| compound | space group | case | functional | remark | surface energy per unit area [J m-2] | observed |
|---|---|---|---|---|---|---|
| ε-iron | - | (0001) surface, 3.8 Å slab | DFT (PBE) | doubtful | 2.75 | Fe (α (bcc), Im-3m): mean surface energy = 2.2 J/m² |
| ZnSiBi<sub>2</sub> | R3m, rhombohedral | (11-20) surface, 9.0 Å slab | PET-MAD-S 1.6 (machine-learned potential) | - | 0.40 | - |
| CdIn | Cmmm, orthorhombic | (010) surface, 4.7 Å slab | PET-MAD-S 1.6 (machine-learned potential) | - | 0.52 | - |
| Ge3C | P3m1 | (11-20) surface, 7.1 Å film | DFT (LDA) | - | 0.57 | - |